r²SCAN predicts that P at the Σ7 (321)[-111] symmetric tilt grain boundary in bcc W (most stable site, one solute atom per 0.94 nm²) has a shortest P-W distance from the solute of 2.29 Å, a QTAIM charge of the P solute of -1.23 e and a Voronoi volume of the P solute of 13.7 Å3.